Co1 Ga1 Mn1(1 0 0) surface (space group I4mm, #107), d<sub>slab</sub> = 7.4 Å; DFT-PBEsol; work function 4.0 eV
Al8 Ru1(1 0 0) surface (space group I4/mmm, #139), d<sub>slab</sub> = 12.6 Å; DFT-PBEsol; work function 3.9 eV
Ca1 Cu1 Ru1 Si2, (100) thin film, ~8 Å thick; DFT-PBEsol; work function 4.0 eV
Ni1 Rh8(1 1 0) surface (space group I4/mmm, #139), d<sub>slab</sub> = 22.5 Å; HSE03; work function 5.2 eV
Ga6 Ir4 Y1(0 0 1) surface (space group I-42m, #121), d<sub>slab</sub> = 4.6 Å; DFT-r2SCAN; work function 4.9 eV
Fe1 Pt2 Zn1(1 1 0) surface (space group P4/mmm, #123), d<sub>slab</sub> = 9.8 Å; mBEEF; work function 5.0 eV
Nb2 Pd1 Te6 (space group C2/m, #12), 2D slab, 2-layer; HSE06+D3(BJ); work function 4.9 eV
Sc3 Zr1, (0001) thin film, ~8 Å thick, outermost Sc replaced by Lu; DFT-PBEsol; work function 3.8 eV